Simulation summary

(O₂)_i in amorphous In–Ga–Zn–O (In:Ga:Zn = 3:1:2), void-adjacent site where it sits as triplet O₂ in charge state 0, neither O bonded to a metal, E_F at the CBM, relative to O₂ gas by HSE06 (relaxed in HSE06) (remark: a learned potential made the glass; not checked against measurements, and a related check on crystals missed; without dispersion; one site in one model; includes a lasting rearrangement of the glass) → E_form, charge state -1 0.47 eV, E_form, charge state -2 0.17 eV
bixbyite In2O3 [Ia-3], F on O's site, charge +1, no free-carrier scattering, 1e20 defects/cm³ by HSE06 (partly with r2SCAN force constants) + T-matrix and Boltzmann transport (remark: the same calculation in r2SCAN missed its lab check on dopants that give free carriers; the defect's scattering is probably a little low; the change in the bonds probably reaches beyond the atoms calculated) → mean defect scattering rate of 0.5 THz phonons 0.0039 ns⁻¹, mean defect scattering rate of 1 THz phonons 0.072 ns⁻¹, mean defect scattering rate of 1.5 THz phonons 0.43 ns⁻¹, mean defect scattering rate of 2 THz phonons 1.7 ns⁻¹, mean defect scattering rate of 3 THz phonons 13 ns⁻¹, mean defect scattering rate of 4 THz phonons 19 ns⁻¹
formation of MoNF₂* and F* from MoNF₃* on the Mo/N-terminated β-Mo₂N(001) slab by optB88-vdW//rev-vdW-DF2 (remark: the same calculation in rev-vdW-DF2 missed its lab check) → activation energy from the adsorbed reactant 0.78 eV
Si₂N₂O (amorphous), reaction Si-O + H2O → Si-OH + H-O of one molecule with one Si-O bond, a single 1.63 Å bond, picked for its low TS energy, between the attacked Si (bound to 3 O, 1 N) and the leaving O (bound to 2 Si, bond angle 122°) by PBE0-D3(BJ) on r2SCAN+rVV10 geometries (remark: barely checked against measurements; a learned potential made the glass; probably about 0.2 eV too low, to judge by coupled cluster on molecules; the attacked bond doesn't fully break) → ΔE‡ (relative to the separated gas molecule and glass) 0.11 eV, E_TS − E(lowest state of the molecule beside the bond) 0.69 eV